DFT results

At the r²SCAN+rVV10//rev-vdW-DF2 level, the reaction SiH4* + F* → SiH3* + HF* on Ir(211) precovered with 12.8 F per nm² (1.09 nm² cell) (remark: the same calculation in rev-vdW-DF2 missed its lab check on clean surfaces' barriers; the layer rearranges into a higher form than its reference, and a lower one may exist; an adsorbed state may be short-lived; a pose with a barely broken bond is lower; the products may have a lower form, or attract) shows an E_TS − E(separately adsorbed products) of 1.74 eV.

At the RPBE//rev-vdW-DF2 level, the surface reaction CH3CH2OH_ads → CH3CH2O_ads + H_ads on Ru(0001) with 2.9 × 10¹⁴ cm⁻² of preadsorbed CH2CHCH2 (periodic surface cell of 1.02 square nanometres) shows an E_TS − E(separately adsorbed products) of 1.04 eV.